Calculated properties

TiRu in Pm3̄m, cleavage along the (110) plane, cut between atomic planes 2.17 Å apart, with Ru and Ti outermost on both sides | PBEsol on rescaled r2SCAN geometries (remark: not checked against measurements) | relaxed work of separation W_sep in the 1×1 surface cell (both surfaces combined) 5.71 J/m2 | unrelaxed cleavage energy (total for both faces) 5.98 J/m2 | maximum traction under rigid separation (estimated at the r2SCAN peak-traction opening) 36.8 GPa
antipolar o-ZrO₂ (Pbca) with 3.12% Zn cation substitution compensated by 1.56% vacancies on the O sublattice, clamped to the polar phase's (111) plane at +2% biaxial strain, in its own lowest orientation, one quasi-random Zr31ZnO63 cell | r2SCAN+rVV10 | effective coordination number of zinc 5.8 | mean Zn bond length 2.163 Å | effective coordination number of zirconium 6.7 | mean Zr bond length 2.160 Å | effective coordination number of oxygen 3.4 | mean O bond length 2.160 Å
alpha-Al₂O₃, Y_Al–Cl_O center, charge 0, spin 1/2, about C1 symmetry, nucleus: Al with 5 O at 1.78 to 2.03 Å and 1 Cl at 2.12 Å, 4.15 Å from the atom with the most spin | HSE (remark: this charge is never the stable one) | ²⁷Al quadrupolar coupling constant -7.21 MHz | EFG asymmetry (Vxx − Vyy)/Vzz 0.57 | Voronoi spin population of the atom 0.037 electrons | local s-channel spin population (PAW-sphere projection) 0.017 electrons | site-projected net spin of p character (PAW sphere) 0.012 electrons | Nd↑ − Nd↓ in the atom's PAW sphere 0.003 electrons
gas-phase dissociation InCl2(hfac)⁻ → InCl(hfac) + Cl⁻, hfac: hexafluoroacetylacetonato | ωB97M-V//ωB97X-D3(BJ) (remark: not checked against measurements) | energy change on dissociation at 0 K 2.90 eV
α-cristobalite SiO₂(101) with 4.9 Q³ silanols/nm², Si atom (in C3H9ClSbSiTe; bonded to 3 C and Te) of the adsorbed product of the step O-SbCl2* + Te(SiMe3)2 → O-SbCl(Te(SiMe3))* + SiMe3Cl (earlier: SbCl3 binds at O-H and loses Cl as HCl), coverage 0.61 per nm² | PBEsol ΔSCF on r2SCAN+rVV10 geometries (remark: its lab check passed, but had no case like this; the product may have lower forms; less sure, as electrons probably drifted into a level that the hole pulls down) | EB(Si 2p3/2) (adsorbate-free surface E_vac = 0, calibrated to one experimental line) 105.83 eV | Si 2p3/2 CLS relative to the substrate component -2.57 eV
GaP, point defect Nb_Ga, charge +2, atom: P with 1 Nb at 2.39 Å and 3 Ga at 2.43 Å, 2.4 Å from the defect | r²SCAN | ground-state q_Bader(P) -0.91 e | Bader charge difference Δq of P (defective minus pristine crystal) -0.11 e
bare Ge(100) surface with buckled (asymmetric) dimers ordered p(2×2), reaction SiH3* → SiH2* + H* (further dissociation; following SiH3(NiPr2) → SiH3* + NiPr2*; the grafted Si is bonded to one Ge of the surface), 1.28 nm² cell | HSE06-D3(BJ)//r2SCAN+rVV10 (remark: not checked against measurements; a state may be no true minimum) | energy of reaction 0.36 eV
SiH₂OCH₃* → CH₃O* + SiH₂* on the Si-terminated HfSi(210) surface (b < c < a) | RPBE//rev-vdW-DF2 | activation energy (Ea) relative to the adsorbed reactant state 0.46 eV